| compound | space group | case | theory | remark | mean electron effective mass [m_e] |
|---|---|---|---|---|---|
| SrCaCdI6 | P312 | - | r2SCAN+D4 | doubtful | 0.48 |
| YMg2SbO6 | R3 | - | DFT-r2SCAN | - | 0.45 |
| Mg4NbBiN6 | Cm | - | DFT-PBEsol | - | 0.46 |
| CsRbK2OI2 | I4mm | - | DFT-PBEsol | - | 0.33 |
| BaSr2La3N3O3 | Cm | - | DFT-PBEsol | doubtful: it relaxed to a cell whose proportions differ from the given one's by over 8% | 0.80 |
| AuAlS2 | P2/c | - | DFT-r2SCAN | - | 0.29 |
| Sn2Mg2S3Se | Pmm2 | - | AM05 | doubtful: the gap is so narrow that the bands may be inverted | 0.47 |
| CaTi2O5 | C2 | - | r2SCAN+rVV10 | - | 1.12 |
| AgTlGeF6 | P312 | - | mBJ | - | 0.75 |
| Rb4KH5 | R-3m | - | BEEF-vdW | doubtful | 0.52 |
| HfZrTiS6 | P3m1 | - | HSE06+D3(BJ) | - | 0.73 |
| K2CaCdBi2 | P-4m2 | - | SCAN+rVV10 | - | 0.06 |
| Mg2Ga2Se3Te2 | P-3m1 | - | HSE06+D3(BJ) | - | 0.27 |
| Mg3HgSe4 | Cmmm | - | mBJ | - | 0.30 |
| CsBa2TlI6 | R3 | - | r2SCAN+D4 | - | 1.32 |
| K2Na2HgAs2 | R-3m | - | DFT (LDA) | - | 0.23 |
| Rb4RuO4 | C2/m | - | r2SCAN+rVV10 | - | 3.84 |
| Pb6S3Se2Te | P3m1 | - | r2SCAN+rVV10 | doubtful | 0.36 |
| Y3InS6 | R3 | - | DFT-HSE06 | - | 0.83 |
| NaAgGa2O4 | R-3m | 1:1 superlattice | DFT-HSE06 | - | 0.36 |
| AgCdScSe3 | Cm | - | DFT (LDA) | - | 0.24 |
| Rb4ClBr3 | Pm-3m | - | vdW-DF2 | - | 0.38 |
| MgCdHgSe3 | Cm | - | DFT (LDA) | - | 0.06 |
| Rb3TaS2Se2 | Fmm2 | - | r2SCAN+D3(BJ) | - | 1.06 |